DFT results

According to r2SCAN on r2SCAN+rVV10 geometries, an F atom (bonded to Mo; F-Mo 1.85 Å; one of 3 alike) of intact adsorbed MoF6 on hydroxylated (001) surface of monoclinic HfO$_2$ with 7.6 bridging OH groups per nm² (surface coverage 0.95 nm⁻²) (remark: at best metastable, as a reacted form is lower) has an atoms-in-molecules (AIM) charge on F in the ground state of -0.53 e and an initial-state ΔBE(F 1s) range across like atoms (max − min) of 0.60 eV.
At the r²SCAN level, a Ga atom (bonded to 4 O; 3.82 Å from the defect) at interstitial H (charge -1; as a hydroxyl; nearest metals Ga at 2.4 Å, Zn at 2.5 Å, Zn at 2.6 Å, Zn at 2.6 Å and Ga at 2.7 Å) in amorphous Ga-Zn mixed oxide with a molar Ga-to-Zn ratio of 2:1 (remark: not checked against measurements; a learned potential made the glass; metals trap two of the electrons; includes a lasting rearrangement of the glass; without the cell's charged background, about 0.2 eV higher per unit of positive charge; with the core hole its sign may differ) shows a Ga 1s XPS binding energy shift (initial-state approximation) referenced to the mean of all Ga sites in the defect-free film of -0.05 eV and a Ga 1s binding energy shift without final-state effects, relative to the same atom in the absence of the defect of 0.05 eV.
At the ωB97M-V//ωB97X-D3(BJ) level, gaseous Cu(CH3NC(CH2)NCH3) shows a spin multiplicity M of the ground electronic state of 2.
At the harmonic transition-state theory on rev-vdW-DF2 level, decomposition of adsorbed Al(C$_2$H$_5$)$_2$Cl to adsorbed Al(C$_2$H$_5$)Cl and adsorbed C$_2$H$_5$ on Al/Ru-terminated RuAl(110) (remark: this method missed its lab check on barriers) shows a log10 of the forward rate coefficient in s⁻¹ at 200 °C of 11.2, a log10 of the forward rate coefficient in s⁻¹ at 300 °C of 11.6, a log10 of the forward rate coefficient in s⁻¹ at 400 °C of 11.8, a log10 k$_b$ (s⁻¹ per site, unit coverages) at 300 °C of 9.4 and a log10 of the reactive sticking coefficient at 300 °C of 0.0.
At the ωB97M-V/SMD//B3LYP-D4 level, Int-1 on the aqueous F⁻ pathway breaking the Zr-O bond of the cluster Zr(OH)$_3$-OZr(OH)$_3$ (model of ZrO$_2$) (1 further explicit water, etchant at 1 mol/L, a path on which the metal first binds the new group; at this point: with the bond whole and a new group other than water on the metal) shows a Zr(central)–O(leaving) Wiberg index of 0.85, an IAO-derived charge of the zirconium center of 1.77 e, an IAO charge on the leaving O of -0.86 e and a Wiberg bond order of the new Zr–F bond of 0.60.
According to r²SCAN, a Zn atom (with a share of the trapped electrons; neighbours O at 1.95 and 2.01 Å; nearest metal Zn at 2.43 Å; 1.57 Å from the defect) at an O vacancy (charge 0; the missing O was bonded to 1 In, 1 Ga and 2 Zn; nearest metals Zn at 1.6 Å, Zn at 1.6 Å, In at 2.0 Å, Ga at 2.3 Å and Zn at 3.3 Å) in amorphous In-Ga-Zn-O (In:Ga:Zn = 2:1:3) (remark: not checked against measurements; a learned potential made the glass; with the core hole its sign may differ) has a Zn 1s XPS binding energy shift (initial-state approximation) referenced to the mean of all Zn sites in the defect-free film of 1.05 eV and a Zn 1s binding energy shift without final-state effects, relative to the same atom in the absence of the defect of 1.40 eV.
At the r2SCAN on HSE06 geometries level, the V$_{O}$–N$_{O}$ complex in zircon (ZrSiO$_4$) (charge +2, spin 1/2, about Cs symmetry, nucleus: Si with 3 O at 1.63 Å and 1 N at 1.77 Å, 1.77 Å from the atom with the most spin) (remark: the isotropic part lacks core polarization) shows a ²⁹Si isotropic hf coupling (A$_{xx}$ + A$_{yy}$ + A$_{zz}$)/3 of 33.0 MHz and an anisotropic part b of the silicon-29 hyperfine interaction (where A∥ = a + 2b) of 0.90 MHz.
At the transition-state theory on ωB97M-V//r2SCAN+rVV10 level, the reaction H(g) + Cl* → HCl(g) (abstraction by a radical) at a surface C atom on diamond(001)-2×1, otherwise covered with H (with an H-terminated C neighbour, 1.01 nm² supercell) (remark: r2SCAN+rVV10 missed its lab check on barriers) shows a common logarithm of the barrier-crossing frequency per free site, in s⁻¹, from the gas at 1 Torr and 700 °C of 4.1, a common logarithm of the barrier-crossing frequency per free site, in s⁻¹, from the gas at 1 Torr and 900 °C of 4.4 and a common logarithm of the barrier-crossing frequency per free site, in s⁻¹, from the gas at 1 Torr and 1100 °C of 4.6.